Simulation summary

We ran hybrid DFT (HSE06) on Cl1 F2 In3 (P4/nmm, tetragonal) and found that its density-of-states mass of the holes in HSE06 is 3.55 mₑ, its complexity factor of the holes in HSE06 is 1.3, its hole mass in HSE06, in the lightest direction is 2.54 mₑ, its hole mass in HSE06, in the heaviest direction is 4.20 mₑ, its least vertical distance from the holes' band to the next, near its edge, in HSE06 is 0.74 eV and its assured complexity factor of the holes in HSE06 is 1.3.
We ran HSE06 with spin-orbit coupling where it matters, at 300 K on As2 Ba3 Cd2 F4 (I4/mmm, tetragonal) and found that its density-of-states mass of the holes in HSE06 is 1.08 mₑ.
When Cd3 S2 Te1 (Fdd2, orthorhombic) is calculated with HSE06 with spin-orbit coupling where it matters, at 300 K, the density-of-states mass of the holes in HSE06 is 0.77 mₑ.
We ran hybrid DFT (HSE06) on Br1 Cl1 In2 (Amm2, orthorhombic) and found that its density-of-states mass of the holes in HSE06 is 0.42 mₑ, its complexity factor of the holes in HSE06 is 1.6, its hole mass in HSE06, in the lightest direction is 0.17 mₑ, its hole mass in HSE06, in the heaviest direction is 1.21 mₑ, its least vertical distance from the holes' band to the next, near its edge, in HSE06 is 1.85 eV and its assured complexity factor of the holes in HSE06 is 1.6.
When Cd8 F11 Te5 Tl5 (P4̄m2, tetragonal) (carriers: holes) is calculated with HSE06 with spin-orbit coupling where it matters, at 300 K, the density-of-states mass of the holes in HSE06 is 2.47 mₑ.